- polar orthorhombic (Pca21) HfO2 with N on 1.56% of the anion sites and F on 1.56% of the anion sites, stress-free, Hf32O62NF cell, single domain, axis 1 the long one and 3 along the polarization as counted from fluorite: r²SCAN (remark: not checked against measurements) second-order elastic constant C44 95 GPa, second-order elastic constant C55 92 GPa, second-order elastic constant C66 134 GPa